Computed values

* amorphous HfO2 with 6.7 OH/nm², reaction O-H* + Hf(NMe2)4 → O-Hf(NMe2)3* + HNMe2 (Hf(NMe2)4 = tetrakis(dimethylamido)hafnium) at a full inhibitor layer of benzotriazole (bound by benzotriazole + OH* → C6H4N3* + H2O; 4.2 per nm²), less one molecule per cell,, 1.19 nm² surface unit cell, gas-phase pressure of 10 Pa: transition-state theory on rev-vdW-DF2//r²SCAN+rVV10 (remark: not checked against measurements; a lower path may exist; a surface atom is drawn up, over an unknown barrier; an unconfirmed saddle; one patch of a glass that a learned potential made; with estimated vibrations) base-10 logarithm of the unimolecular rate constant from the adsorbed state in s⁻¹ at 250 °C -12.3